Formula, Case, Theory, Minimum Ir–Ir distance within the cluster [angstrom], Shortest adsorbate–O(surface) distance [angstrom], net Bader charge of the cluster [e], net Hirshfeld spin moment of the cluster [μB], Adhesion energy from a single-point free-cluster reference at the supported geometry (positive if bound) [eV]
4-atom iridium cluster supported on hydroxylated α-Al2O3(0001) bearing 15.3 bridging OH per square nanometre, most stable structure that is 3D or stands on the surface, r2SCAN+rVV10, 2.31, 2.17, -0.16, 5.8, 2.74